DFT results

PBEsol gives laurite (RuS2) (on the lattice of CuS2) an average nearest-neighbor distance of 2.297 Å and an avg. NN distance at the Ru site (6 neighbors) of 2.389 Å.